Computed values

formula  functional  interfacial spacing d [Å]
Au(111) on A-type sesquioxide-structured La2O3(0001)  r2SCAN+rVV10  2.42
Pt(111) on Y2SiO5(001) (X2 oxyorthosilicate structure)  r2SCAN+rVV10  2.20
Co(0001) on La2SiO5(100) (X1 oxyorthosilicate structure)  r2SCAN+rVV10  1.75
Fe(110) on Mg-terminated cubic perovskite-structured KMgF3(001)  r2SCAN+rVV10  2.50
Sn(100) on CeO2(111) (fluorite structure)  r2SCAN+rVV10  2.32
Ni(111) on MgO(110) (rock salt structure)  r2SCAN+rVV10  2.11
Rh(111) on lithiophosphate-structured Li3PO4(010)  r2SCAN+rVV10  2.37
Ir(111) on ZnO(11−20) (wurtzite structure)  r2SCAN+rVV10  2.13
Ni(111) on rock salt-structured SrO(110)  r2SCAN+rVV10  2.35
Ru(0001) on C(0001) (graphite type)  r2SCAN+rVV10  2.22
Rh(111) on scheelite-structured LiYF4(112)  r2SCAN+rVV10  2.15
Os(0001) on SnO2-ended BaSnO3(001) (cubic perovskite structure)  r2SCAN+rVV10  2.08
CuPd(110) on YOF(0001) (rhombohedral oxyfluoride structure)  r2SCAN+rVV10  2.38
Cu(001) on delafossite-structured PdCoO2(01−12)  r2SCAN+rVV10  1.65
Zn(0001) on M′-fergusonite-structured YTaO4(−111)  r2SCAN+rVV10  2.44
Cu(111) on orthorhombic perovskite-structured LaGaO3(120)  r2SCAN+rVV10  1.61
Cr(110) on Ti-ended CaTiO3(010) (orthorhombic perovskite structure)  r2SCAN+rVV10  1.23
Cu3Au(111) on SrO-terminated cubic perovskite-structured SrTiO3(001)  r2SCAN+rVV10  2.55
Co(0001) on AlN(10−10) (wurtzite structure)  r2SCAN+rVV10  2.05
Mo(110) on fluorite-structured CeO2(111)  r2SCAN+rVV10  1.42
V(110) on TiO2(101) (anatase type)  r2SCAN+rVV10  1.35
Pt(001) on Fe2P-structured Pd2Si(11−21)  r2SCAN+rVV10  1.45
Ru(0001) on lithium niobate-structured LiTaO3(10−10)  r2SCAN+rVV10  2.09
Co(0001) on HfO2(210) (polar orthorhombic hafnia type)  r2SCAN+rVV10  1.70